Q: What does HSE06 give for the F_O-Zr_Hf complex in polar orthorhombic hafnium(IV) oxide (Pca2_1) (charge 0, spin 1/2, on the O site with 3 Hf at a mean 2.10 Å, about C1 symmetry, nucleus: Hf with 7 O at 2.04 to 2.26 Å, 3.48 Å from the atom with the most spin) (remark: hardly checked against measurements for such a metal; the electron may be partly the host's own; the isotropic part lacks core polarization)?
A: The principal component of A(¹⁷⁷Hf) with the smallest absolute value is 7.59 MHz, the ¹⁷⁷Hf HFC principal value A_ii (second largest in magnitude) is 8.28 MHz and the ¹⁷⁷Hf A-tensor eigenvalue of largest magnitude is 8.35 MHz.